Computed values

Ba-Cd-Bi compound Ba2Cd3Bi4 [Cmce, no. 64]
functional: r2SCAN+rVV10
DOS at E_F with SOC: 0.30 per eV per atom

LaRuRh2B [P4/mmm]
functional: r2SCAN
La-5d N(E_F) per eV per La atom: 0.14
La-4f N(E_F) per eV per La atom: 0.017
Ru-4d N(E_F) per eV per Ru atom: 1.11
Rh-4d N(E_F) per eV per Rh atom: 0.94
B-2p N(E_F) per eV per B atom: 0.065

Nb-Pd-In compound Nb2Pd8In [C2/m, no. 12]
functional: r2SCAN
interband ε_2 at 3 eV: 21
interband ε_2 at 5 eV: 7.6

TiFe2Pt9 [P4/mmm]
functional: r2SCAN
compression modulus: 252 GPa

MgPd4Pt2 [C2/m]
functional: r2SCAN
⟨q_Bader⟩(Mg): 1.63 e
⟨q_Bader⟩(Pd): -0.25 e
⟨q_Bader⟩(Pt): -0.31 e

MgCr2(PO4)2 [P-1, no. 2]
functional: r2SCAN+U
n-type DOS effective mass: 14 m_e
conduction-band effective DOS at 300 K: 1.3e+21 cm^-3
ΔE to next CB (same spin): 0.09 eV
hole DOS mass m_dh: 15 m_e
valence band effective density of states N_v at 300 K: 1.4e+21 cm^-3
spacing between the uppermost valence band and the next one of like spin: 0.00 eV

NdAu2Si2 (neodymium gold silicide) [I4/mmm, no. 139]
functional: r2SCAN
⟨q_Bader⟩(Nd): 1.62 e
⟨q_Bader⟩(Au): -0.89 e
⟨q_Bader⟩(Si): 0.08 e

Ca12MgAg5 [Immm]
functional: r2SCAN
Ag 4d PDOS per atom integrated over occupied states: 9.9
occupied Ag 4d band center relative to the Fermi level: -5.09 eV

Hf-Rh-Au compound HfRhAu2 [Pmmn, no. 59]
functional: r2SCAN
average volume per atom: 16.9 Å³ per atom

Ca-Ag-Au-Ga compound Ca2AgAu3Ga4 [P-4m2, no. 115]
functional: r2SCAN
Ga 4p PDOS per atom integrated over occupied states: 2.6
occupied Ga 4p band center relative to the Fermi level: -3.07 eV

Hf-Nb-Mn-Al compound Hf2NbMn8Al [P3m1, no. 156]
functional: r2SCAN
remark: metallic, and in good metals electrons carry most of the heat
B/G: 1.09
v_l: 4.78 km/s
speed of sound (transverse waves): 3.07 km/s
average speed of sound: 3.38 km/s
T_Debye: 408 K
κ_ph,min: 1.0 W m-1 K-1

La4GaSbO [Cmcm, no. 63]
functional: r2SCAN+rVV10
bare plasma frequency ω_pl: 2.14 eV
r.m.s. Fermi speed: 2.75 ×10⁵ m/s
λ × ρ_0: 31.7 ×10⁻¹⁶ Ω m²
lowest Drude plasma frequency: 1.76 eV
ω_p,max: 2.52 eV
ρ_0λ along the best axis: 23.3 ×10⁻¹⁶ Ω m²

SrSiH6 [R-3m, no. 166]
functional: r2SCAN
m_e* in the ab plane: 0.29 m_e
effective mass of electrons along the crystallographic c axis: 0.61 m_e

Zn-Ga-Al compound Zn4GaAl5 [C2/m, no. 12]
functional: r2SCAN
width of the photon-energy range with hyperbolic dispersion: 0.00 eV
mean interband ε″ (800–2500 nm): 48

Pt4Cu3Sb (platinum copper antimonide) [I4/mmm, no. 139]
functional: r2SCAN
remark: metallic, and in good metals electrons carry most of the heat
B/G: 3.43
v_l: 4.25 km/s
speed of sound (transverse waves): 1.95 km/s
average speed of sound: 2.19 km/s
T_Debye: 268 K
κ_ph,min: 0.76 W m-1 K-1

NbW7 [P4/mmm]
functional: r2SCAN
formation energy from the elements: -0.04 eV per atom

Ca-Mg-Pt compound Ca2MgPt2 [C2/c, no. 15]
functional: r2SCAN
intensity reflection coefficient at 450 nm: 42 %
intensity reflection coefficient at 550 nm: 54 %
intensity reflection coefficient at 633 nm: 55 %
intensity reflection coefficient at 650 nm: 55 %

MgTaRhIr [F-43m]
functional: r2SCAN
bare plasma frequency ω_pl: 4.57 eV
r.m.s. Fermi speed: 4.06 ×10⁵ m/s
λ × ρ_0: 10.2 ×10⁻¹⁶ Ω m²

Ca2LaPt2 [P21/m]
functional: r2SCAN
DOS at E_F with SOC: 0.49 per eV per atom
cohesive energy with SOC: 4.60 eV per atom

Cu-Au-Bi compound CuAuBi [P-3m1, no. 164]
functional: r2SCAN+rVV10
ρλ product along the least favorable axis: 15.8 ×10⁻¹⁶ Ω m²

RbYZnBr6 (rubidium yttrium zinc bromide) [P312, no. 149]
functional: HSE06
calculated smallest direct gap: 4.64 eV
calculated band gap with SOC: 4.47 eV
calculated spin-orbit-corrected direct band-gap energy: 4.48 eV

Ca-La-Mg compound CaLaMg6 [Amm2, no. 38]
functional: r2SCAN
minimum Mg–Mg interatomic distance: 3.11 Å
NN La–Mg separation: 3.38 Å
NN Ca–Mg separation: 3.40 Å

BaIn2CrF8 (barium indium chromium fluoride) [P-1, no. 2]
functional: r2SCAN+U
⟨q_Bader⟩(Ba): 1.76 e
⟨q_Bader⟩(In): 1.55 e
⟨q_Bader⟩(Cr): 1.55 e
⟨q_Bader⟩(F): -0.80 e

Th2Ge [I4/mcm]
functional: r2SCAN
electric field gradient (EFG) V_zz at thorium nuclei: -35.7 ×10²¹ V/m²
electric field gradient asymmetry η at the thorium nucleus: 0.83
unsigned quadrupole coupling constant (QCC) of Th: 2681 MHz
Th NQR frequency ν_NQR (highest line): 730 MHz
electric field gradient (EFG) V_zz at germanium nuclei: 13.5 ×10²¹ V/m²
electric field gradient asymmetry η at the germanium nucleus: 0.00